DD-RSH-CAM gives trigonal IrLiSe2 (space group P-3m1) a calculated minimum direct band gap of 1.749 eV.
r2SCAN meta-GGA predicts that monoclinic Sn<sub>2</sub>Ge<sub>2</sub>S<sub>3</sub>Se (space group #8) (+2% biaxial strain parallel to (001), zero out-of-plane strain) (remark: doubtful: it relaxed to a cell whose proportions differ from the given one's by over 8%) has a calculated minimum direct band gap of 0.675 eV.
mTASK predicts that trigonal BSe (space group #164) has a calculated minimum direct band gap of 3.950 eV.
HSE06 hybrid DFT gives orthorhombic Mg<sub>2</sub>GeO<sub>4</sub> (space group #74) a calculated minimum direct band gap of 5.072 eV. In the lab, Mg2GeO4 (spinel, Fd-3m) shows an optical gap of 5.1 eV (film, spectroscopic ellipsometry).
HSE06 hybrid DFT gives cubic Mg<sub>6</sub>GeO<sub>8</sub> (space group #225) (under biaxial strain of -1.5% in the (001) plane) a calculated minimum direct band gap of 6.311 eV.
HSE06 hybrid DFT predicts that cubic ZrPtGe (space group #216) (P = 4.5 GPa) has a calculated minimum direct band gap of 2.529 eV.
DFT-LDA predicts that orthorhombic Sc<sub>2</sub>Se<sub>2</sub>Te (space group #71) has a calculated minimum direct band gap of 0.979 eV.
HISS+SOC predicts that trigonal Pb<sub>5</sub>CdS<sub>5</sub>Se (space group #156) (uniaxial strain ε = +1% along [0001]) has a calculated minimum direct band gap of 0.709 eV.
OFR2 gives tetragonal Ga<sub>7</sub>PSb<sub>6</sub> (space group #119) (lattice fixed to that of Al<sub>7</sub>PSb<sub>6</sub>) (remark: doubtful: the gap is so narrow that the bands may be crossed or inverted) a calculated minimum direct band gap of 0.065 eV.
HSE06 hybrid DFT predicts that trigonal InBAl<sub>6</sub>N<sub>8</sub> (space group #156) has a calculated minimum direct band gap of 2.313 eV.
B1WC gives trigonal Mg<sub>2</sub>Zn<sub>2</sub>SSe<sub>3</sub> (space group #156) (+2% [11-20] uniaxial strain, lateral dimensions fixed) a calculated minimum direct band gap of 2.467 eV.
HSE06 hybrid DFT gives trigonal InGaPAs (space group #156) (under biaxial strain of -1.6% in the (10-10) plane) a calculated minimum direct band gap of 0.825 eV, an E(ε) − E(0) of 5.826 meV per atom and an average of the two in-plane principal stresses (tension taken as positive) of -2.436 GPa.